Computed values

| formula | case | theory | remark | IR band intensity per simulation cell (electric field along the surface normal) [km/mol] |
|---|---|---|---|---|
| hydroxylated (101) face of α-cristobalite SiO2 with 4.9 OH nm⁻² present as single silanols | band of the torsion of OH bonded to Si (one mode per cell) at the reacting site after the step Hf-O-H* + AlMe3 → Hf-O-AlMe2* + CH4 (earlier: HfCl4 binds at O-H and loses Cl as HCl, then H2O replaces the grafted group's Cl with OH, releasing HCl (three times)), 1.6 nm² surface cell | r2SCAN+rVV10 | not checked against measurements; the product may have lower forms | 24 |
| otherwise hydrogen-saturated 2×1 silicon (001) surface | band of the antisymmetric deformation of GeH3 bonded to Si (mixed with the antisymmetric deformation of GeH3 bonded to Ge; 2 modes per cell) at the reacting site after the step Ge2H6(g) → GeH3* + GeH3* (at the two atoms of one dimer (bare Si and bare Ge)), 2.4 nm² surface cell | PBEsol | not checked against measurements; the product may have lower forms | 2.0 |